Computed values

1. monoclinic ZrMn6Fe6 (Cm, no. 8): r2SCAN elastic tensor component C46 -7.2 GPa
2. monoclinic BiRuS (P2_1/c, no. 14): r2SCAN elastic tensor component C46 -20.4 GPa
3. monoclinic Cu2HfSeS2 (C2/m, no. 12): r2SCAN elastic tensor component C11 117 GPa, elastic tensor component C12 40.7 GPa, elastic tensor component C13 37.4 GPa, elastic tensor component C22 126 GPa, elastic tensor component C23 36.6 GPa, elastic tensor component C33 66.0 GPa
4. rhombohedral CuNiSeS (R3m, no. 160): r2SCAN elastic tensor component C11 102 GPa, elastic tensor component C12 62.9 GPa, elastic tensor component C13 60.7 GPa, elastic tensor component C33 117 GPa, elastic tensor component C44 13.7 GPa, elastic tensor component C14 -4.6 GPa